DFT results

α-cristobalite SiO2(101) with 4.9 single silanols per nm², band of the Si-O stretch of OH bonded to Si (mixed with the motion of the slab's own bonds; 3 modes per cell) at the reacting site after the step Al-O-H* + HfCl4 → Al-O-HfCl3* + HCl (earlier: AlMe3 monomer binds at O-H and loses Me as CH4, then H2O replaces the grafted group's Me with OH, releasing CH4 (twice)), 1.6 nm² cell by PBEsol (remark: not checked against measurements; the product may have lower forms) => out-of-plane IR intensity per cell 35 km/mol
H–Si(100)(2×1) with one Si–H bond per dimer atom, band of the bend of CH bonded to two C and Hf (mixed with the C-C stretch of CH bonded to two C and Hf; the 3rd highest in wavenumber of 6 such; 6 modes per cell) at the reacting site after the step Si-H* + Hf(MeCp)2Me(OMe) → Si-Hf(MeCp)2(OMe)* + CH4, 1.2 nm² cell by r²SCAN+rVV10 (remark: not checked against measurements; the product may have lower forms) => out-of-plane IR intensity per cell 5.2 km/mol
ZnO(0001) (wurtzite, hydroxylated, bridging OH 5.6/nm²), band of the Mo-O stretch of OH bonded to Mo and Zn (mixed with the skeletal bend at Zn bonded to four O; one mode per cell) at the reacting site after the step O-H* + MoO2Cl2 → O-MoO2Cl* + HCl, 1.1 nm² cell by PBEsol (remark: not checked against measurements; the slab has an unscreened polarization field; the product may have lower forms) => out-of-plane IR intensity per cell 0.0 km/mol
hydroxylated (0001) surface of α-Al2O3 at a bridging OH coverage of 15.3 nm⁻², band of the Al-O stretch of OH bonded to two Al (one mode per cell) at the reacting site after the step O-SiMe3* + AlMe3 → O-AlMe2* + SiMe4 (earlier: SiMe3(NMe2) binds at O-H and loses NMe2 as HNMe2), 1.4 nm² cell by r²SCAN+rVV10 (remark: not checked against measurements; the product may have lower forms; less sure, as it couples to atoms that were held) => out-of-plane IR intensity per cell 24 km/mol